Computed values

Crystal & Symmetry & Functional & Excess of the least direct gap over the band gap by DD-r2SCANH [eV] \\
\hline
sodium tetrafluoroaluminate (NaAlF₄) & Cmcm & DD-r2SCANH & 0.00 \\